rev-vdW-DF2 predicts that the reaction AlH(CH3)2* → AlH(CH3)* + CH3* on Al/Ni-terminated NiAl(110) precovered with 3.0 (EtCp) per nm² (slab cell with a surface area of 1.64 nm²) (remark: this method missed its lab check on clean surfaces' barriers; the saddle has no imaginary mode on a rigid slab; any barrier to entering the layer is left out) has an energy of the transition state relative to the gas-phase reactant of -0.74 eV.